First-principles data

- C10H10Cl4CuN2S (P-1): r²SCAN+rVV10 shortest N–H distance 1.02 Å, shortest H–C distance 1.08 Å, closest C–C contact distance 1.37 Å, shortest C–S distance 1.75 Å, shortest Cu–Cl distance 2.23 Å
- SrAg2GaGe (Imm2): DFT-r2SCAN ρλ along the worst axis 19.5 ×10⁻¹⁶ Ω m²
- KSb2(PO4)(SO4)2 (P-1, no. 2): DFT-r2SCAN compression modulus 30 GPa
- Sc2GaB2 (Cmmm, no. 65): DFT-r2SCAN scandium electric field gradient (V_zz) -1.34 ×10²¹ V/m², scandium electric field gradient (EFG) asymmetry parameter 0.11, magnitude of the Sc quadrupole coupling constant 7.15 MHz, highest zero-field quadrupole resonance frequency of the Sc nuclei 1.53 MHz, gallium electric field gradient (V_zz) -2.45 ×10²¹ V/m², gallium electric field gradient (EFG) asymmetry parameter 0.22
- La2CuAgAs2O2 (P-4m2, no. 115): DFT-r2SCAN volume 19 Å³ per atom
- Ni4PtCu (Cmmm, no. 65): DFT-r2SCAN average Bader volume per Ni atom 10.6 Å3, average Bader volume per Pt atom 16.9 Å3, average Bader volume per Cu atom 10.1 Å3
- La2Ga3Sn3 (Pmmm): DFT-r2SCAN elastic constant C11 97.8 GPa, elastic constant C12 41.6 GPa, elastic constant C13 39.5 GPa, elastic constant C22 94.0 GPa, elastic constant C23 51.9 GPa, elastic constant C33 78.0 GPa
- Eu2GeB2O8 (Pbcn, no. 60), europium-151 Mössbauer spectra: DFT-r2SCAN isomeric shift of Eu referred to EuF3 1.1 mm/s